DFT results

- Al2O3 on SiO2/Si(001), O atom (bonded to 2 Si at 1.61 to 1.67 Å with an angle of 139°; 1.6 Å from the defect's centre; at the Si/SiO2 interface at the channel's lower face) at a Si dangling bond (backed by two Si and one O) (charge +1; 0.9 Å into the Si from the Si/SiO2 interface at the channel's lower face) in a stack: HSE06 ΔSCF (remark: atoms' shifts narrowly missed their lab check; one small model of the interface) core-level O 1s binding-energy shift (relative to the same atom without the defect) 0.88 eV
- heterostructure of SiO2 on 4H-SiC with (11-20) substrate orientation, O atom (bonded to 2 Si at 1.59 Å with an angle of 174°; 3.2 Å from the defect's centre; 2.2 Å into the amorphous SiO2 from the interface) at a Si dangling bond (backed by three C) with added F (charge 0; 0.2 Å into the 4H-SiC from the interface) in a stack: r²SCAN ΔSCF on HSE06 geometries (remark: atoms' shifts narrowly missed their lab check; one small model of the interface) core-level O 1s binding-energy shift (relative to the mean line inside the amorphous SiO2 without the defect) -0.42 eV
- cubic yttrium sesquioxide (space group Ia-3, #206), Sb dopant on an Y site, charge -2, on the Y site with 6 O at 2.25 to 2.33 Å, atom: O with 3 Y at 2.12 to 2.22 Å, 3.4 Å from the defect: PBEsol ΔSCF on r²SCAN geometries (remark: such values missed their lab check) core-level O 1s binding-energy shift (relative to the perfect crystal) -1.25 eV
- a-In–Ga–Zn–O with cation ratio In:Ga:Zn = 2:1:1, O atom (neighbours Zn at 2.04 Å (which has 4 O), In at 2.18 Å (5 O), In at 2.20 Å (5 O), In at 2.25 Å (6 O)), defect-free, quenched sample 3: LAK ΔSCF on r²SCAN geometries (remark: not checked against measurements; a learned potential made the glass) core-level O 1s binding-energy shift (relative to its element's mean in the defect-free film) 0.14 eV